Computed values

harmonic transition-state theory on RPBE//rev-vdW-DF2 predicts that the reaction MoOCl3* + AlH2* → AlH2Cl* + MoOCl2* on Mo(110) (remark: only an estimate, as no saddle converged; further bonds break past the saddle) has a log10 of the forward rate coefficient in s⁻¹ per surface site at 200 °C, for unit coverages of the reactants of 0.0, a log10 of the forward rate coefficient in s⁻¹ per surface site at 300 °C, for unit coverages of the reactants of 2.1, a log10 of the forward rate coefficient in s⁻¹ per surface site at 400 °C, for unit coverages of the reactants of 3.6 and a base-10 logarithm of the per-site reverse rate constant in s⁻¹ at 300 °C and unit coverages of -3.5. harmonic transition-state theory on RPBE//rev-vdW-DF2 predicts that the elementary step CH3N(C)CH2CHCH2* + O* → CH3N(C)CH2CCH2* + OH* on Ni(111) has a log10 of the forward rate coefficient in s⁻¹ per surface site at 200 °C, for unit coverages of the reactants of -0.5, a log10 of the forward rate coefficient in s⁻¹ per surface site at 300 °C, for unit coverages of the reactants of 2.0, a log10 of the forward rate coefficient in s⁻¹ per surface site at 400 °C, for unit coverages of the reactants of 3.7 and a base-10 logarithm of the per-site reverse rate constant in s⁻¹ at 300 °C and unit coverages of 4.7. harmonic transition-state theory on RPBE//rev-vdW-DF2 gives the reaction RuOF* → RuO* + F* on Ru(0001) precovered with 13.8 Zn per nm² (1.02 nm² cell) a log10(k1/s⁻¹), forward step, T = 200 °C of 11.5, a log10(k1/s⁻¹), forward step, T = 300 °C of 11.8 and a log10(k1/s⁻¹), forward step, T = 400 °C of 11.9. harmonic transition-state theory on optB88-vdW//rev-vdW-DF2 gives the loss of one O atom from adsorbed HCHO to the Rh(111) surface, leaving CH2* and O* (remark: the same calculation in rev-vdW-DF2 missed its lab check on barriers) a log10(k1/s⁻¹), forward step, T = 200 °C of 2.3, a log10(k1/s⁻¹), forward step, T = 300 °C of 4.2, a log10(k1/s⁻¹), forward step, T = 400 °C of 5.6, a base-10 logarithm of the per-site reverse rate constant in s⁻¹ at 300 °C and unit coverages of 1.1 and a log10 of the probability of reaction per surface impingement from the gas at 300 °C of -3.9. harmonic transition-state theory on optB88-vdW//rev-vdW-DF2 predicts that the reaction MoH2Cp2* → MoH2(cyclo[CCHCHCHCH])(Cp)* + H* on Si-terminated tetragonal MoSi2(112) (remark: the same calculation in rev-vdW-DF2 missed its lab check on barriers; the surface itself rearranges; the barrier may be too low, as DFT didn't follow the whole path; a much lower path may exist) has a log10(k1/s⁻¹), forward step, T = 200 °C of 0.1, a log10(k1/s⁻¹), forward step, T = 300 °C of 2.3, a log10(k1/s⁻¹), forward step, T = 400 °C of 3.8, a base-10 logarithm of the per-site reverse rate constant in s⁻¹ at 300 °C and unit coverages of -7.7 and a log10 of the probability of reaction per surface impingement from the gas at 300 °C of -3.3. harmonic transition-state theory on optB88-vdW//rev-vdW-DF2 predicts that the reaction cod* + O* → cyclo[CCH2CH2CHCHCH2CH2CH]* + OH* on Ir(111) (cod: 1,5-cyclooctadiene) (remark: the same calculation in rev-vdW-DF2 missed its lab check on barriers) has a log10 of the forward rate coefficient in s⁻¹ per surface site at 200 °C, for unit coverages of the reactants of 3.7, a log10 of the forward rate coefficient in s⁻¹ per surface site at 300 °C, for unit coverages of the reactants of 5.4, a log10 of the forward rate coefficient in s⁻¹ per surface site at 400 °C, for unit coverages of the reactants of 6.5 and a base-10 logarithm of the per-site reverse rate constant in s⁻¹ at 300 °C and unit coverages of 4.3. harmonic transition-state theory on rev-vdW-DF2 gives Ta(NH3)I2* → Ta(NH2)(HI)I* on the N-terminated ε-TaN(10-11) surface (remark: this method missed its lab check on barriers; the barrier may be far too high, as the path may not begin at the reactant's lowest pose; only an estimate, as no saddle converged) a log10(k1/s⁻¹), forward step, T = 200 °C of -7.2, a log10(k1/s⁻¹), forward step, T = 300 °C of -3.9, a log10(k1/s⁻¹), forward step, T = 400 °C of -1.5 and a log10 of the reverse rate constant in s⁻¹ at 300 °C of 7.3.